Calculated properties

Compound & Space group & Case & Functional & Remark & Result & experiment \\
\hline
orthorhombic Rb₄AgCl₅ & Immm & - & PW91 & - & effective mass of electrons 0.56 m₀ & - \\
CoAgCu3 & I4mm & - & EAM (force field) & - & mean atomic volume 13.1 Å^3/atom & - \\
tetragonal Ga₅PAs₄ & I-4m2 & - & DFT-PBEsol & - & effective mass of electrons 0.03 m₀ & - \\
monoclinic CoAl₇ & P2/m & - & EAM (force field) & - & mean atomic volume 16.1 Å^3/atom & - \\
monoclinic FeGe₃SeSTe₂ & Pm & - & DFT-PBE & not the ground state & mean atomic volume 25.1 Å^3/atom & - \\
B3 AlP & - & lattice parameters set to GaP values & DFT-PBE & - & εs 10.4 & unstrained AlP (zincblende, F-43m): static permittivity = 9.8 (298 K) \\
GeS & - & two-dimensional (2D) nanosheet & MACE-MPA-0 (machine-learned potential) & without LO-TO splitting & top zone-centre optical mode 303 1/cm & - \\
rhombohedral Ag₄S₃ & R-3m & lattice parameters set to Ag₄Se₃ values & DFT-PBEsol & - & DOS within ~0.2 eV of EF 0.738 states/eV per atom & - \\